{"formula": "BiIrMnO6", "sg": "P4_2nm, #102", "case": "at 600 K", "xc": "r²SCAN+U", "frequency below which phonons contribute 50% of κ_L [cm^-1]": 65, "frequency below which phonons contribute 90% of κ_L [cm^-1]": 251}
{"formula": "NiU3O10", "sg": "P-1", "case": "at 300 K", "xc": "r²SCAN+U", "frequency below which phonons contribute 50% of κ_L [cm^-1]": 51, "frequency below which phonons contribute 90% of κ_L [cm^-1]": 227}
{"formula": "B6CdO18SnSr6", "sg": "R-3, #148", "case": "at 600 K", "xc": "r2SCAN", "frequency below which phonons contribute 50% of κ_L [cm^-1]": 48, "frequency below which phonons contribute 90% of κ_L [cm^-1]": 130}
{"formula": "Mg2MnO4Zn", "sg": "I-42m, #121", "case": "at 300 K", "xc": "r²SCAN+U", "frequency below which phonons contribute 50% of κ_L [cm^-1]": 89, "frequency below which phonons contribute 90% of κ_L [cm^-1]": 226}
{"formula": "AgGaSiS4", "sg": "I-4", "case": "at 600 K", "xc": "r2SCAN", "frequency below which phonons contribute 50% of κ_L [cm^-1]": 29, "frequency below which phonons contribute 90% of κ_L [cm^-1]": 102}
{"formula": "LiMn(SO4)(OH)", "sg": "P21/c", "case": "at 300 K", "xc": "r²SCAN+U", "frequency below which phonons contribute 50% of κ_L [cm^-1]": 55, "frequency below which phonons contribute 90% of κ_L [cm^-1]": 132}
{"formula": "O4SiSm2Te", "sg": "Pbcm, #57", "case": "at 600 K", "xc": "r2SCAN", "frequency below which phonons contribute 50% of κ_L [cm^-1]": 59, "frequency below which phonons contribute 90% of κ_L [cm^-1]": 270}
{"formula": "Be17Ca12O29", "sg": "F-43m, #216", "case": "at 300 K", "xc": "r2SCAN", "frequency below which phonons contribute 50% of κ_L [cm^-1]": 77, "frequency below which phonons contribute 90% of κ_L [cm^-1]": 149}
{"formula": "MgPtF6", "sg": "R-3", "case": "at 300 K", "xc": "r2SCAN", "frequency below which phonons contribute 50% of κ_L [cm^-1]": 59, "frequency below which phonons contribute 90% of κ_L [cm^-1]": 195}
{"formula": "LuMoO4", "sg": "C2/c", "case": "at 300 K", "xc": "r²SCAN+U", "frequency below which phonons contribute 50% of κ_L [cm^-1]": 62, "frequency below which phonons contribute 90% of κ_L [cm^-1]": 269}
{"formula": "Ba3MoNb2O9", "sg": "P-3m1, #164", "case": "at 300 K", "xc": "r²SCAN+U", "frequency below which phonons contribute 50% of κ_L [cm^-1]": 67, "frequency below which phonons contribute 90% of κ_L [cm^-1]": 239}
{"formula": "indium(III) selenide", "sg": "Cc, #9", "case": "at 600 K", "xc": "r²SCAN+rVV10", "frequency below which phonons contribute 50% of κ_L [cm^-1]": 26, "frequency below which phonons contribute 90% of κ_L [cm^-1]": 65}